- ordered Mg$_{0.25}$Hg$_{0.25}$Zn$_{0.5}$Se (No. 121), N-on-Se substitution ($\mathrm{N_{Se}}$), at the chemical potential limit most favorable to the defect: r²SCAN+rVV10 with HSE06 band edges (remark: further charges may be stable) formation energy with Fermi level in mid gap 3.08 eV
- SrCoB (No. 129): r²SCAN+rVV10 layer strain when freed -0.4 %, layer spacing in the crystal 8.78 Å, shortest contact between layers 4.54 Å
- (111)-oriented Sr$_2$YbReO$_6$ surface (No. 225), outermost layer SrO$_3$, subsurface Re: r²SCAN work function 2.67 eV
- (001)-oriented AgZn$_2$GaO$_4$ surface (No. 121), outermost layer a half-occupied layer of Zn, subsurface 2 O, from the bulk band edges: r²SCAN ionization energy 5.44 eV
- lime (CaO), interstitial O ($\mathrm{O_{i}}$), at the chemical potential limit most favorable to the defect: r²SCAN with HSE06 band edges formation energy with Fermi level at valence band top (charge +1) 2.03 eV, formation energy with Fermi level at valence band top (charge 0) 2.53 eV, formation energy with Fermi level at valence band top (charge -1) 6.32 eV, formation energy with Fermi level at valence band top (charge -2) 9.44 eV
- ordered Mg$_{0.5}$Hg$_{0.25}$Zn$_{0.25}$S (No. 121), Mg vacancy ($\mathrm{V_{Mg}}$): r²SCAN with HSE06 band edges (remark: further charges may be stable) transition level above valence band (+4/+2) 0.26 eV, transition level below conduction band (+4/+2) 2.53 eV, transition level above valence band (+2/0) 0.94 eV, transition level below conduction band (+2/0) 1.85 eV, transition level above valence band (-1/-2) 1.50 eV, transition level below conduction band (-1/-2) 1.29 eV
- zinc-blende CdTe, Cu interstitial defect ($\mathrm{Cu_{i}}$), at the chemical potential limit most favorable to the defect: r²SCAN+rVV10 with HSE06 band edges formation energy with Fermi level in mid gap 1.01 eV
- (001)-oriented ordered Mg$_{0.2}$Cd$_{0.8}$Te surface (No. 119), outermost layer a half-occupied layer of Cd, subsurface Te, Cd, Te, Cd, Te and Mg, from the bulk band edges: r²SCAN+rVV10 electron affinity 3.93 eV